Computed values

GeBiSbTe4 (space group P2/m), sheet, 1 layer; rev-vdW-DF2; E_vac − E_CBM 4.33 eV
SnPt2Se6 (space group C2/m), ultrathin sheet, 2L; DFT (LDA); E_vac − E_CBM 4.96 eV
(11-20)-oriented ordered Ga0.5Al0.5N surface (space group P3m1), 9.4 Å thick; PBE0@PBE; E_vac − E_CBM 2.75 eV
(100)-oriented AlNO4 surface (space group P21), 3.9 Å thick; DFT-PBEsol; E_vac − E_CBM 2.77 eV
Ga3As2P (space group I-4m2), (100) surface, 8.0 Å film; DFT-PBE; E_vac − E_CBM 3.94 eV
Sn2Pt2S7Se (space group Cm), sheet, 2 layers; DFT-PBEsol (remark: doubtful); E_vac − E_CBM 5.07 eV
(11-20)-oriented HfSiC2 surface (space group R3m), 9.9 Å thick; DFT-PBE; E_vac − E_CBM 2.90 eV
In3AlGa2Se6, ultrathin sheet; HSE06@PBE (remark: doubtful); E_vac − E_CBM 3.77 eV
(11-20)-oriented ordered In0.8Al0.2As surface (space group R3m), 4.2 Å thick; DFT-PBEsol; E_vac − E_CBM 3.66 eV
ordered Sn0.5Ge0.5Se (space group Pmc21), ultrathin sheet, 3L; rev-vdW-DF2 (remark: doubtful); E_vac − E_CBM 4.47 eV
rock-salt CaO (space group Fm-3m), (001) surface, 4.8 Å film; HSE06@PBE; E_vac − E_CBM 1.17 eV; vs measured: CaO (Fm-3m): electron affinity 1 eV
MoSeTe, neutral Te vacancy (site 2 of 2) in a sheet, 36-atom cell; r2SCAN+D3(BJ)-ATM (remark: doubtful); E_vac − E_CBM 5.01 eV